Task: estimate the r²SCAN+rVV10 result for HgAu2Se2 (C2/m).
Answer: absolute value of the nuclear quadrupole coupling constant of gold 643 MHz and frequency of the uppermost Au NQR line 322 MHz

Q: What does r²SCAN+U give for IrMnLi$_{2}$O$_{6}$ (C2, monoclinic)?
A: The absolute value of the nuclear quadrupole coupling constant of iridium is 137 MHz and the frequency of the uppermost Ir NQR line is 70.2 MHz.

Task: estimate the r2SCAN result for Al$_{2}$ZnAu$_{2}$Ca (P$\bar{3}$m1, trigonal).
Answer: absolute value of the nuclear quadrupole coupling constant of gold 157 MHz and frequency of the uppermost Au NQR line 78.7 MHz

Task: estimate the r2SCAN result for In$_{2}$IrSr$_{6}$ (P2$_{1}$/c, monoclinic).
Answer: absolute value of the nuclear quadrupole coupling constant of indium 87.7 MHz

Task: estimate the r2SCAN result for AuPdCa$_{3}$ (P2$_{1}$/c, monoclinic).
Answer: absolute value of the nuclear quadrupole coupling constant of gold 145 MHz and frequency of the uppermost Au NQR line 73.7 MHz

Task: estimate the r2SCAN result for AuCuZr$_{2}$ (Pmma, orthorhombic).
Answer: absolute value of the nuclear quadrupole coupling constant of gold 170 MHz and frequency of the uppermost Au NQR line 90.9 MHz

Q: What does r2SCAN give for Ga$_{4}$AuCu$_{3}$La$_{2}$ (P$\bar{4}$m2, tetragonal)?
A: The absolute value of the nuclear quadrupole coupling constant of gold is 74.0 MHz and the frequency of the uppermost Au NQR line is 37.0 MHz.

Q: What does r2SCAN give for Zr4IrGa (P4/mcc)?
A: The absolute value of the nuclear quadrupole coupling constant of iridium is 525 MHz and the frequency of the uppermost Ir NQR line is 263 MHz.